DFT results

1. a-InGaZnO (In:Ga:Zn = 3:1:1), O atom (bonded to 2 In and 1 Ga; 3.40 Å from the defect) at an O vacancy holding one H (charge +1; as H on metal; the missing O was bonded to 2 In and 1 Zn; nearest metals In at 1.9 Å, In at 2.2 Å, Zn at 3.0 Å, Ga at 3.2 Å and In at 3.7 Å): LAK on r2SCAN geometries (remark: such values missed their lab check; a learned potential made the glass; includes a lasting rearrangement of the glass) ¹⁷O C_Q 4.31 MHz
2. clean ruthenium (0001) surface, H2O adsorbed on a full inhibitor layer of hexanethiol (bound by HexSH → C6H13S* + ½ H2; 5.7 per nm²), cell footprint 1.57 nm²: rev-vdW-DF2//r2SCAN+rVV10 (remark: r2SCAN+rVV10 missed its lab check on layers' densities and losses) non-dissociative adsorption energy (negative if bound) -0.22 eV
3. a-InGaZnO (In:Ga:Zn = 2:1:2), In atom (bonded to 6 O; 3.83 Å from the defect) at an O vacancy holding two H (charge +2; as one H on metal and a hydroxyl; the missing O was bonded to 2 In, 1 Ga and 1 Zn; nearest metals Zn at 1.9 Å, In at 2.2 Å, Ga at 2.4 Å, In at 2.6 Å and Zn at 3.2 Å): DFT (r2SCAN) (remark: not checked against measurements; a learned potential made the glass; without the cell's charged background, about 0.2 eV higher per unit of positive charge; with the core hole its sign may differ) In 1s binding energy shift in the initial-state approximation, relative to the In mean in the pristine film 0.08 eV, In 1s binding energy shift in the initial-state approximation, relative to the same atom without the defect -0.01 eV
4. Al7 B1 N8 (Cm, #8), In at the Al position (InAl), ordered compound, not a random alloy, Wyckoff site 4b, 4 × N at d_avg = 1.90 Å: DD-RSH-CAM photoluminescence linewidth at room temperature for recombination of a conduction-band electron with the defect in charge state +3 0.76 eV
5. Cu (Fm-3m, #225), C at an interstitial site (Cᵢ), supercell size: 108 sites: DFT (r2SCAN) (remark: not checked against measurements) E_f(off-center C_Cu) − E_f(this site), with any replaced atom at its bulk chemical potential 0.98 eV
6. N atom transfer from adsorbed CH₂N to the Si-terminated Mo₅Si₃(110) surface, leaving CH₂*: rev-vdW-DF2 TS C···N distance (bond cleavage) 1.93 Å, abs(ν_imag) at the TS, rigid slab 552 cm-1, transition-state net Bader charge of the adsorbate -1.88 e, ΔZPE‡ (forward) -0.08 eV
7. gas-phase reaction Rh(iPr-amd)(chd) + H2 → RhH(chd) + HiPr-amd, chd: 1,3-cyclohexadiene, iPr-amd: N,N'-diisopropylacetamidinato: r2SCAN-D4//PBE0-D3(BJ) (remark: not checked against measurements; the saddle lies below the separated products; oxidative addition wasn't searched) single-step enthalpy of the transition state relative to separated reactants at 298 K 42.5 kJ mol⁻¹
8. wurtzite CdSe, Mg at an interstitial site (Mgᵢ): DD-RSH-CAM + a hydrogenic model with r2SCAN's band mass (remark: a lower state may be missing; spin-orbit coupling matters here, and is left out; this method missed its lab check) charge-state transition level (+2/+1) referenced to the VBM 2.04 eV, charge-state transition level (+2/+1) under the CBM 0.07 eV, charge-state transition level (+1/0) referenced to the VBM 2.09 eV, charge-state transition level (+1/0) under the CBM 0.02 eV
9. wurtzite AlN with Gd on 33.3% of the cation sites, (0001) film at -2% biaxial strain, one quasi-random Al32Gd16N48 cell, single domain: r2SCAN+rVV10 clamped-ion contribution to the piezoelectric constant e33 -0.70 C/m², ionic contribution to the piezoelectric coefficient e33 2.01 C/m², C33 at fixed internal atomic coordinates 377 GPa
10. gas-phase ligand-exchange reaction MoOCl₄ + Al(CH₃)₃ → MoO(CH₃)Cl₃ + Al(CH₃)₂Cl: PW6B95-D3(BJ)//ωB97X-D3(BJ) (remark: not checked against measurements) ΔH of reaction at 298 K -83.3 kJ mol⁻¹
11. the gas-phase dissociative electron attachment e⁻ + SnMe2I → SnMeI⁻ + CH3: CCSD(T)//ωB97X-D3(BJ) (remark: not checked against measurements) thermochemical threshold Eth(0 K) -0.03 eV
12. an isolated pair of neutral Ag and Os atoms, lowest electronic state found, relative to the separate atoms: scalar-relativistic Hartree-Fock (remark: not checked against measurements) interaction energy at a separation of 0.4 Å 7983.3 eV, interaction energy at a separation of 0.45 Å 5519.0 eV, interaction energy at a separation of 0.5 Å 3921.7 eV, interaction energy at a separation of 0.6 Å 2135.6 eV, interaction energy at a separation of 0.7 Å 1225.4 eV, interaction energy at a separation of 0.8 Å 714.7 eV